DFT results

Calculations on a silicon dopant on an aluminum site in alpha-alumina in R-3c, rhombohedral (C3-symmetric defect with net charge -1) with PBEsol at r²SCAN's lattice yield an average distance between the defect Si atom and 3 neighboring O atoms of 1.733 angstrom.

With r2SCAN, we obtain for a silicon dopant on a hafnium site adjacent to a tungsten dopant on a hafnium site in baddeleyite-type hafnium oxide (C1-symmetric defect with net charge +2) an average distance between the defect Si atom and 3 neighboring O atoms of 1.661 angstrom and a total spin magnetic moment of 0 μ_B.